formula & space group & system & theory & remark & binding energy (positive if they attract) [eV] \\
\hline
Mo & Im-3m & H-S pair (interstitial H and S on Mo's site), 108-site supercell, 2.95 Å apart, sharing no host neighbours, H beside 4 Mo & RPBE on rescaled r²SCAN geometries & not checked against measurements & 0.231 \\